First-principles data

When a copper dopant on a hafnium site (Cu_Hf) in monoclinic hafnium dioxide (net spin moment: 2 μB for charge -1, 1 μB for charge -2, metastable defect configuration for charge -2) is calculated with DFT-HSE06 (remark: the spin is unsure; the host also self-traps holes; such values missed their lab check), the PL FWHM (0 K, hole capture, initial charge -2) is 0.49 eV.